Calculated properties

| Crystal | Space group | System | Functional | Remark | Result |
|---|---|---|---|---|---|
| Cr$_{4}$NiGaS$_{8}$ | F$\bar{4}$3m | - | optB86b-vdW | doubtful: it includes the strain energy of another functional's geometry | formation energy -0.78 eV/atom |
| GeSiC | Ima2 | at 6 GPa | SOGGA | - | density of states within about 0.2 eV of the Fermi level 0.335 states/eV per atom |
| Ti$_{6}$CoAu | I4/mmm | - | LDA | - | density of states within about 0.2 eV of the Fermi level 1.177 states/eV per atom |
| C$_{7}$H$_{5}$Br$_{2}$NO$_{2}$ | P$\bar{1}$ | -3% [001] uniaxial strain | HSE06+D3(BJ) | doubtful | mean electron effective mass 5.54 m_e |